Calculated properties

Crystal & Symmetry & System & Functional & Result \\
\hline
rhombohedral AcBrClF & R3m & 600 K & r2SCAN+rVV10 & cubic forces at classical thermal displacements percent of harmonic 26; four phonon percent of heat carrying phonons scattering 22; tunnelling percent of conductivity 9 \\
orthorhombic Tl$_{3}$NbSe$_{4}$ & Pmn2$_{1}$ & - & r2SCAN+rVV10 & energy above hull 81 meV/atom; cohesive energy 3.68 eV/atom; density 6.24 g/cm³; formation energy with spin-orbit coupling -0.546 eV/atom \\